First-principles data

W3CrMo2N6 in R3 | PET-OMat-S (machine-learned potential) (remark: doubtful: the cell and its end members may not have kept one structure) | formation energy referenced to the R3 phases of WMoN2 and WCrN2: 5.150 meV atom⁻¹